{"formula": "zinc orthostannate", "sg": "Pbam", "case": "biaxial ε_∥ = +1%, (001) plane", "xc": "GGA-PBEsol", "calculated band gap [eV]": 1.13}
{"formula": "HfFeGe", "sg": "P-62m", "xc": "GGA-PBE", "density of states within about 0.2 eV of the Fermi level [states/eV per atom]": 0.578}
{"formula": "BST50", "sg": "Fm-3m", "case": "[110] axis strained uniaxially by -0.5%", "xc": "r²SCAN", "remark": "doubtful", "hole mass (harmonic mean over directions) [m_e]": 1.167}
{"formula": "MgZnO2", "sg": "P3m1", "case": "biaxial ε_∥ = +0.8%, (0001) plane", "xc": "PBE+D3(BJ)", "volume [Å³ per atom]": 12.1}
{"formula": "Ba2ZrTiO6", "sg": "P4/mmm", "xc": "GGA-PBE", "remark": "doubtful", "electron effective mass [electron masses]": 0.67}
{"formula": "InSc2BN4", "sg": "Cm", "xc": "RPBE", "calculated band gap [eV]": 0.97}
{"formula": "Hf2MoSi6", "sg": "I4/mmm", "xc": "MACE-MPA-0 (machine-learned potential)", "shear modulus (Hill average) [GPa]": 89.32, "Young's modulus (Hill average) [GPa]": 224.3, "elastic constant C11 [GPa]": 249.8, "elastic constant C12 [GPa]": 120.4, "elastic constant C13 [GPa]": 95.51, "elastic constant C33 [GPa]": 255.6}
{"formula": "B4PAs2Sb", "sg": "R3m", "xc": "PET-MAD-S 1.6 (machine-learned potential)", "shear modulus (Hill average) [GPa]": 113.0, "Young's modulus (Hill average) [GPa]": 264.3, "elastic constant C11 [GPa]": 294.7, "elastic constant C12 [GPa]": 61.06, "elastic constant C13 [GPa]": 40.08, "elastic constant C33 [GPa]": 330.0}